- monoclinic AlBN$_{2}$ (P2$_{1}$/c): r²SCAN magnetic moment 0.0 μ_B/atom
- triclinic NaCuSn$_{2}$F$_{10}$·2H$_{2}$O (P1): r²SCAN magnetic moment 0.0 μ_B/atom
- tetragonal Ti$_{5}$VNi$_{4}$ (P4/m): r²SCAN magnetic moment 0.1 μ_B/atom
- ScAlNb2Te6 (P21/c): r²SCAN+rVV10 (remark: the magnetic order is undecided) magnetic moment 0.0 μ_B/atom
- YCo3B2 (P6/mmm): r²SCAN magnetic moment 0.0 μ_B/atom
- tetragonal CdZn$_{2}$CrN$_{4}$ (I-4): r²SCAN magnetic moment 0.0 μ_B/atom
- monoclinic BiScTe$_{3}$ (P2$_{1}$/m): r²SCAN magnetic moment 0.0 μ_B/atom
- MnScO3 (Cc): r²SCAN magnetic moment 0.0 μ_B/atom